First-principles data

RuAl(110) on Mo2C(101) (ζ-Fe2N structure) | r2SCAN+rVV10 | ideal work of separation 4.06 J m⁻² | work of adhesion (lesser of the work of separation and twice the metal surface energy) 4.06 J m⁻² | contact angle θ 60 deg
F-43m TmNiSb (110)/Pn-3m Cu2O (110) | r2SCAN+rVV10 | ideal work of separation 2.28 J m⁻² | dipole-induced potential shift at the interface 0.03 eV